First-principles data

Within r²SCAN, Mg<sub>3</sub>Sn<sub>2</sub>Se<sub>5</sub> (R-3m) is found to have a V/N of 23.4 Å³/atom.